With hybrid DFT (HSE06), we obtain for a missing nitrogen atom paired with a silicon atom occupying a boron lattice site in h-boron nitride (at the measured lattice, charge +1, spin 1/2, about C2 symmetry, nucleus: B with 3 N at 1.44 to 1.47 Å, 2.45 Å from the atom with the most spin, mean of 2 alike) a boron-11 quadrupole coupling constant (QCC) of 3.63 MHz, a η of 0.18, a site spin magnetisation (Voronoi-cell integration) of 0.006 electrons, a PAW-sphere s spin population of the atom of 0.001 electrons and a l = 1 component of the spin population in the atom's PAW sphere of 0.004 electrons.